[r2SCAN with a full core hole] amorphous In-Ga-Zn oxide (In:Ga:Zn = 4:2:3), O atom (of a hydroxyl; neighbours Zn at 1.97 Å (which has 4 O), In at 2.15 Å (5 O), Zn at 2.24 Å (4 O); H at 1.005 Å; 1.0 Å from the defect) at interstitial H (charge +1; as a hydroxyl; nearest metals Zn at 2.4 Å, In at 2.5 Å, Zn at 2.6 Å, In at 2.7 Å and Ga at 3.0 Å), 1 eV broadening, energy scale calibrated to ZnO's measured peak (remark: not checked against measurements; a learned potential made the glass): σ_peak (O K-edge absorption, 1st of 2 peaks) = 1.13 Mb, peak absorption cross section at the oxygen K edge (2nd peak out of 2) = 1.06 Mb
[DD-PBE0 on HSE06 geometries] diamond cubic silicon [No. 227], substitutional silver dopant (Ag_Si), charge 0, spin 1/2, about Cs symmetry, nucleus: Si with 4 Si at 2.35 to 2.37 Å, 2.35 Å from the atom with the most spin, mean of 2 alike (remark: not the lowest state that a search found; not HSE06's ground state; may be spin-contaminated; sensitive to the k-mesh; rough, as it's sensitive to the k-mesh; the isotropic part lacks core polarization): isotropic hyperfine interaction with the ²⁹Si nucleus = 15.2 MHz, anisotropic HF interaction constant b for ²⁹Si (defined by A∥ = a + 2b) = 3.08 MHz
[rev-vdW-DF2//r2SCAN+rVV10] fluorinated wurtzite ZnO(10-10), with 11.9 F per nm², reaction Zn* + F* + Si(CH3)3(OCH3)(g) → Zn(OCH3)* + SiF(CH3)3(g) at a top Zn atom (originally bonded to 4 F and 1 O), 1.34 nm² cell (remark: not checked against measurements; the surface is metastable, as it has a lower form): energy change on ligand uptake = -0.59 eV
[transition-state theory with Eckart tunneling on ωB97M-V//ωB97X-D3(BJ)] gas-phase silylation reaction WCl₅ + SiH₂Cl₂ → W(SiHCl₂)Cl₄ + HCl (remark: not checked against measurements; strong spin-orbit coupling is left out): log10 P_rxn (per collision, T = 100 °C, high-pressure limit) = -23.1, log10 P_rxn (per collision, T = 200 °C, high-pressure limit) = -19.3, log10 P_rxn (per collision, T = 300 °C, high-pressure limit) = -16.8, log10 P_rxn (per collision, T = 400 °C, high-pressure limit) = -15.0
[rev-vdW-DF2] O₃ adsorbed on clean cubic TaN(100) (distorted), coverage 0.65 per nm², reacted: split into 3 × O (on Ta), 2 O-O bonds opened (remark: the same calculation in r2SCAN+rVV10 missed its lab check; the thin slab distorts; the surface is metastable, as it has a lower form; other products may be lower): reactive adsorption energy from the gas (negative if exothermic) = -13.75 eV
[ωB97M-V/SMD//B3LYP-D4 with 12 explicit outer waters] [MoO₃(C₂H₄NO₂)(H₂O)]⁻(aq), octahedral, singlet, ligand bound by 1 amine N and 1 carboxyl O; ligand, in any protonation state: glycinate: net IAO charge on the outer-sphere waters = -0.26 e
[optB88-vdW//rev-vdW-DF2] Ti(NH)I* fragmentation step giving TiI* + NH* on a TiN(100) slab with an N/Ti mixed termination (remark: the same calculation in rev-vdW-DF2 missed its lab check): transition-state energy relative to the adsorbed reactant = 2.51 eV
[r2SCAN+rVV10] AgCl surface with (100) orientation, reaction Ag* + Cl* → Ag vacancy + AgCl(g) at a top Ag atom (originally bonded to 4 Cl), 1.81 nm² slab cell (remark: not checked against measurements; the whole slab distorted, so it may not be the real surface): desorption energy of the volatile etch product = 3.09 eV